Simulation summary

* tetragonal Li3O4U [I4/mmm]: r²SCAN enthalpy of formation -2.81 eV/atom
* triclinic Cs2Li2O4Ti [P-1]: HSE enthalpy of formation -2.29 eV/atom
* cubic AlGaPt [F-43m]: GGA-PBEsol enthalpy of formation -0.73 eV/atom
* monoclinic B2LuO6Sc [P21/c]: r²SCAN enthalpy of formation -3.29 eV/atom
* LiCoSeS [P3m1]: r²SCAN enthalpy of formation -0.80 eV/atom
* ThMn2Al2Si [Cmmm]: r²SCAN enthalpy of formation -0.42 eV/atom
* tetragonal Cd2S4Si [I-4]: r²SCAN enthalpy of formation -0.78 eV/atom
* CaMgTi2N4 [R-3m]: r²SCAN enthalpy of formation -1.57 eV/atom